First-principles data

Hf on La's site next to a vacancy of O in hexagonal La2O3 (P-3m1) (charge -3, spin 1, on the O site with 4 La at a mean 2.39 Å, about Cs symmetry, nucleus: La with 6 O at 2.38 to 3.01 Å, with the most spin) was studied in HSE06 (remark: hardly checked against measurements for such a metal; the ground state is unsure; the orbital term is left out, and may be large; the isotropic part lacks core polarization), where its ¹³⁹La A-tensor principal component (smallest in magnitude) equals 43.6 MHz, its intermediate-magnitude principal value of the HFC tensor A(¹³⁹La) equals 56.1 MHz and its largest-magnitude principal value of the HFC tensor A(¹³⁹La) equals 65.2 MHz.